Computed values

We ran HSE06 on r²SCAN geometries on Sn-doped InAs (F-43m, 5.6×10²⁰ cm⁻³, 3.12% of As sites substituted) (periodically arranged neutral impurities, cell dimensions from r2SCAN+rVV10 for the undoped crystal, no spin-orbit interaction) (remark: not checked against measurements; the mass is rough, as the band is strongly mixed) and found that its band velocity relative to the undoped band's (corrected for the array's band folding, at the Fermi surface) is 1.01.
When HfS$_2$ (P-3m1) with 2.08% of the S sites occupied by N (6.2×10²⁰ cm⁻³) (layered bulk, neutral dopants in a periodic supercell, undoped r2SCAN+rVV10 lattice parameters, without SOC) is calculated with LAK on r²SCAN+rVV10 geometries (remark: not checked against measurements), the band velocity relative to the undoped band's (corrected for the array's band folding, at the Fermi surface) is 0.93, the spectral weight kept by the unfolded band (at the Fermi surface) is 93 %, the share of the band on N (at the Fermi surface) is 0.6 % and the share of the band on the replaced atom before doping (at the Fermi surface) is 2.0 %.
When rutile GeO$_2$ (P42/mnm) with a 2.08% Ti fraction on the Ge sublattice (7.5×10²⁰ cm⁻³) (neutral dopants in a periodic supercell, undoped r2SCAN lattice parameters, without SOC) is calculated with LAK on r²SCAN geometries (remark: not checked against measurements), the band velocity relative to the undoped band's (corrected for the array's band folding, conduction band, at the level that one electron per dopant would reach) is 0.99, the spectral weight kept by the unfolded band (conduction band, at the level that one electron per dopant would reach) is 97 %, the share of the band on Ti (conduction band, at the level that one electron per dopant would reach) is 0.4 % and the share of the band on the replaced atom before doping (conduction band, at the level that one electron per dopant would reach) is 1.2 %.
We ran DFT-r2SCAN on substitutionally Sb-doped Zn$_2$SnO$_4$ (P$_{4122}$) (12.5% of Sn sites, 1.5×10²¹ cm⁻³) (neutral dopants in a periodic supercell, undoped r2SCAN lattice parameters, without SOC) (remark: not checked against measurements) and found that its band velocity relative to the undoped band's (corrected for the array's band folding, at the Fermi surface) is 1, its spectral weight kept by the unfolded band (at the Fermi surface) is 94 %, its share of the band on Sb (at the Fermi surface) is 8.3 % and its share of the band on the replaced atom before doping (at the Fermi surface) is 2.7 %.
When titanium-doped Zn$_2$SnO$_4$ (P$_{4122}$) (Ti on 3.12% of Zn sites, 7.7 × 10²⁰ Ti atoms per cm³) (periodically repeated neutral dopants, site with 6 O neighbors, r2SCAN lattice constants of the pristine host, no SOC) is calculated with DFT-r2SCAN (remark: not checked against measurements), the band velocity relative to the undoped band's (corrected for the array's band folding, at the Fermi surface) is 0.96, the spectral weight kept by the unfolded band (at the Fermi surface) is 94 %, the share of the band on Ti (at the Fermi surface) is 4.1 % and the share of the band on the replaced atom before doping (at the Fermi surface) is 0.6 %.
When wurtzite CdSe (P63mc) with Cl on 1.39% of the Se sites (2.4×10²⁰ cm⁻³) (periodic array of neutral dopants, at the undoped r2SCAN+rVV10 lattice, no spin-orbit coupling) is calculated with LAK on r²SCAN geometries (remark: not checked against measurements), the band velocity relative to the undoped band's (corrected for the array's band folding, at the Fermi surface) is 0.99, the spectral weight kept by the unfolded band (at the Fermi surface) is 97 %, the share of the band on Cl (at the Fermi surface) is 0.8 % and the share of the band on the replaced atom before doping (at the Fermi surface) is 0.7 %.
We ran LAK on r²SCAN geometries on F-43m GaAs with [Ca_Ga] = 1.4×10²¹ cm⁻³ (6.25% of Ga sites) (neutral dopants in a periodic supercell, undoped r2SCAN lattice parameters, without SOC) (remark: not checked against measurements; the mass is rough, as the band is strongly mixed) and found that its band velocity relative to the undoped band's (corrected for the array's band folding, at the Fermi surface) is 0.62.
When As-doped AlN (P63mc, 2.78% of N sites substituted, 1.3×10²¹ cm⁻³) (neutral dopants in a periodic supercell, undoped r2SCAN lattice parameters, without SOC) is calculated with HSE06 on r²SCAN geometries (remark: not checked against measurements), the band velocity relative to the undoped band's (corrected for the array's band folding, conduction band, at the level that one electron per dopant would reach) is 0.96, the spectral weight kept by the unfolded band (conduction band, at the level that one electron per dopant would reach) is 74 %, the share of the band on As (conduction band, at the level that one electron per dopant would reach) is 1.0 % and the share of the band on the replaced atom before doping (conduction band, at the level that one electron per dopant would reach) is 0.9 %.
When 2H-MoS$_2$ (space group P63/mmc) with P replacing 1.56% of the S atoms (5.8×10²⁰ cm⁻³) (layered bulk, neutral dopants in a periodic supercell, undoped r2SCAN+rVV10 lattice parameters, without SOC) is calculated with LAK on r²SCAN+rVV10 geometries (remark: not checked against measurements), the band velocity relative to the undoped band's (corrected for the array's band folding, at the Fermi surface) is 0.95, the spectral weight kept by the unfolded band (at the Fermi surface) is 81 %, the share of the band on P (at the Fermi surface) is 5.1 % and the share of the band on the replaced atom before doping (at the Fermi surface) is 0.5 %.
We ran TASK on r²SCAN geometries on GaAlAs2 (P-4m2) with O on 3.12% of the As sites (6.8×10²⁰ cm⁻³) (ordered alloy, periodic array of neutral dopants, at the undoped r2SCAN lattice, site symmetry m, no spin-orbit coupling) (remark: not checked against measurements; another form is close in energy, and other methods may prefer it) and found that its band velocity relative to the undoped band's (corrected for the array's band folding, conduction band, at the level that one electron per dopant would reach) is 0.93, its spectral weight kept by the unfolded band (conduction band, at the level that one electron per dopant would reach) is 73 %, its share of the band on O (conduction band, at the level that one electron per dopant would reach) is 0.8 % and its share of the band on the replaced atom before doping (conduction band, at the level that one electron per dopant would reach) is 1.2 %.
When B-doped GaN (P63mc, 2.78% of Ga sites substituted, 1.2×10²¹ cm⁻³) (neutral dopants in a periodic supercell, undoped r2SCAN lattice parameters, without SOC) is calculated with LAK on r²SCAN geometries (remark: not checked against measurements), the band velocity relative to the undoped band's (corrected for the array's band folding, conduction band, at the level that one electron per dopant would reach) is 0.97, the spectral weight kept by the unfolded band (conduction band, at the level that one electron per dopant would reach) is 95 %, the share of the band on B (conduction band, at the level that one electron per dopant would reach) is 1.0 % and the share of the band on the replaced atom before doping (conduction band, at the level that one electron per dopant would reach) is 1.0 %.
When cubic SrTiO$_3$ (Pm-3m) with a 3.7% Ge fraction on the Ti sublattice (6.2×10²⁰ cm⁻³) (neutral dopants in a periodic supercell, undoped r2SCAN lattice parameters, without SOC) is calculated with LAK on r²SCAN geometries (remark: not checked against measurements), the band velocity relative to the undoped band's (corrected for the array's band folding, conduction band, at the level that one electron per dopant would reach) is 1, the spectral weight kept by the unfolded band (conduction band, at the level that one electron per dopant would reach) is 83 %, the share of the band on Ge (conduction band, at the level that one electron per dopant would reach) is 0.0 % and the share of the band on the replaced atom before doping (conduction band, at the level that one electron per dopant would reach) is 3.6 %.
We ran LAK on r²SCAN+rVV10 geometries on 2H-MoSe$_2$ (space group P63/mmc) with P replacing 1% of the Se atoms (3.2×10²⁰ cm⁻³) (layered bulk, neutral dopants in a periodic supercell, undoped r2SCAN+rVV10 lattice parameters, without SOC) (remark: not checked against measurements; the mass is rough, as the band is strongly mixed) and found that its band velocity relative to the undoped band's (corrected for the array's band folding, at the Fermi surface) is 0.91.